Computed values

formula & symmetry & method & result \\
\hline
PbCo2SbO6 & R3 & HSE & computed band gap 3.57 eV \\
NbHfSb & Pnma & r²SCAN & mean imaginary part of the interband dielectric function from 800 to 2500 nm 34 \\
In$_3$AuZr$_{12}$ & P4/mmm & r²SCAN & first-neighbor distance r(Zr–Au) 3.10 Å; Zr–Zr nearest-neighbor distance 3.10 Å; first-neighbor distance r(Zr–In) 3.14 Å \\
YbPbCs$_2$Cl$_6$ & Fm$\bar{3}$m & r²SCAN+rVV10 & enthalpy of formation -2.21 eV atom⁻¹ \\
Ga$_2$In$_2$Sc$_5$ & Cmce & r²SCAN & number of electrons in occupied 4s states per Ga atom 1.2; barycentre of the filled part of the Ga 4s band referenced to the Fermi energy -6.56 eV; number of electrons in occupied 4p states per Ga atom 2.8; barycentre of the filled part of the Ga 4p band referenced to the Fermi energy -2.01 eV \\
TiNb5 & Cmmm & r²SCAN & plasma energy ħω_p 6.21 eV; Fermi velocity v$_F$ (rms) 4.28 ×10⁵ m/s; product of electrical resistivity ρ and carrier mean free path λ 5.99 ×10⁻¹⁶ Ω m²; lowest free-carrier plasma energy 5.68 eV; largest principal value of ω$_p$ 7.11 eV; ρ$_{0λ}$ along the best axis 4.52 ×10⁻¹⁶ Ω m² \\
VGaO$_3$ & P2$_1$/m & r²SCAN+U & 44 component of the elastic stiffness tensor in Voigt notation 61.6 GPa; 55 component of the elastic stiffness tensor in Voigt notation 29.5 GPa; 66 component of the elastic stiffness tensor in Voigt notation 66.8 GPa; 15 component of the elastic stiffness tensor in Voigt notation 12.7 GPa; 25 component of the elastic stiffness tensor in Voigt notation 30.6 GPa; 35 component of the elastic stiffness tensor in Voigt notation 36.5 GPa \\
Sn$_3$Pt$_4$Ca$_2$ & Cmce & r²SCAN & enthalpy of formation -0.83 eV atom⁻¹ \\